First-principles data

We ran PBEsol on r2SCAN+rVV10 geometries on a freestanding (010)-oriented HfO2 thin film 6 cation layers thick, cut from the ferroelectric orthorhombic Pca2_1 phase (polar axis c, 2×1 cell, bare, doped with 2 Y for Hf and 1 O vacancy per 53 Å² cell, dopants in the second cation layer at the face with the higher vacuum level before doping) (remark: the same calculation in r2SCAN+rVV10 missed its lab check; includes the doped film's leaving its phase with the dopants in the middle) and found that its energy of segregation from the film centre (negative if exothermic) is 0.251 eV per Y.

When an unsupported 6-cation-layer Hf0.5Zr0.5O2 (101) slab cleaved from the tetragonal P42/nmc phase (indexed on a 3.6 × 3.6 × 5.2 Å cell, Hf and Zr in alternate planes, with 2 H2O taken up on each face, doped with 2 Y for Hf and 1 O vacancy per 45 Å² cell, dopants in the outermost cation layer at the face with the higher vacuum level before doping) is calculated with one-shot HSE06 on r2SCAN+rVV10 orbitals and geometries (remark: the same calculation in r2SCAN+rVV10 missed its lab check), the energy of segregation from the film centre (negative if exothermic) is -0.315 eV per Y.